| Compound | Symmetry | System | Method | Remark | Result |
|---|---|---|---|---|---|
| Sr2V0.75Fe0.25O4 | I4/mmm | random alloy | r2SCAN+U | One of its two starts of the spins gave no result, and may have been far lower, so its energies are only upper limits | mean sizes of spin moments in atomic spheres (V) 0.51 μB; mean sizes of spin moments in atomic spheres (Fe) 3.88 μB |
| Ba2InO3F | #129 | magnesium at the indium position (MgIn) | r2SCAN with HSE06 band edges | further charges may be stable | transition level above valence band (0/-1) 0.75 eV; transition level below conduction band (0/-1) 2.87 eV |
| Hf4Al3 | #191 | pair of Al_Hf and Hf_Al antisite defects, charge: 0 | r2SCAN | - | energy to exchange two nearby atoms 2.72 eV |
| CuGa0.733Rh0.267O2 | #166 | disordered solid solution | r2SCAN | - | formation energy -1.33 eV/atom |
| Cu2HfTe2Se | #12 | aluminum at the hafnium position (AlHf) | r2SCAN with HSE06 band edges | - | transition level above valence band (0/-1) 0.02 eV; transition level below conduction band (0/-1) 0.86 eV |
| Ti2Ru3As2 | #160 | tin at the arsenic position (SnAs), 3a site at (0, 0, 0.25) | r2SCAN with HSE06 band edges | - | transition level above valence band (0/-1) 0.00 eV; transition level below conduction band (0/-1) 0.89 eV |
| CuMg2InS4 | #121 | fluorine at the sulfur position (FS), in the growth limit that most favours this defect | r2SCAN with HSE06 band edges | - | formation energy with Fermi level in mid gap 1.45 eV |
| yttrium orthoscandate | #185 | pair of Sc_Y and Y_Sc antisite defects, charge: 0 | r2SCAN | - | energy to exchange two nearby atoms 0.96 eV |